reaction Rh(acac)(CO)2* → Rh(CO)2* + acac* on Rh(111) precovered with 5.7 NH per nm², 1.57 nm² cell, acac: acetylacetonate by harmonic transition-state theory on r2SCAN+rVV10//rev-vdW-DF2 (remark: the same calculation in rev-vdW-DF2 missed its lab check on clean surfaces' barriers; DFT didn't follow the whole path; the slab's lower magnetic state isn't used; may be too fast, as any rise to the separated fragments isn't counted) -> log10 k_fwd (s⁻¹) at 200 °C -3.0, log10 k_fwd (s⁻¹) at 300 °C -0.2, log10 k_fwd (s⁻¹) at 400 °C 1.8, log10 of the unblocked reaction probability per gas-surface encounter at 300 °C (no blocking by the layer) 0.0
SiI2(CH3)2(a) → SiI2CH3(a) + CH3(a) on the molybdenum (110) surface by harmonic transition-state theory on r2SCAN+rVV10//rev-vdW-DF2 (remark: the same calculation in rev-vdW-DF2 missed its lab check on barriers; the path may rise further; it probably has a faster way to split; only an estimate, as no saddle converged; further bonds break past the saddle) -> log10 k_fwd (s⁻¹) at 200 °C 8.3, log10 k_fwd (s⁻¹) at 300 °C 8.9, log10 k_fwd (s⁻¹) at 400 °C 9.4, log10(k_rev/s⁻¹) at 300 °C, per site at unit coverages 5.0, log10 of the reactive uptake coefficient per gas-surface collision at T = 300 °C 0.0
CCHC(C)CHO* → CCHC(C)CO* + H* on Ru(10-11) by harmonic transition-state theory on RPBE//rev-vdW-DF2 -> log10 k_fwd (s⁻¹) at 200 °C 5.1, log10 k_fwd (s⁻¹) at 300 °C 6.5, log10 k_fwd (s⁻¹) at 400 °C 7.6, log10(k_rev/s⁻¹) at 300 °C, per site at unit coverages 5.3
CH3NC(CH3)NCH2* → CH3NC(CH3)NCH* + H* on Ir(111) by harmonic transition-state theory on optB88-vdW//rev-vdW-DF2 (remark: the same calculation in rev-vdW-DF2 missed its lab check on barriers) -> log10 k_fwd (s⁻¹) at 200 °C 4.7, log10 k_fwd (s⁻¹) at 300 °C 6.1, log10 k_fwd (s⁻¹) at 400 °C 7.1, log10(k_rev/s⁻¹) at 300 °C, per site at unit coverages 6.4, log10 of the reactive uptake coefficient per gas-surface collision at T = 300 °C 0.0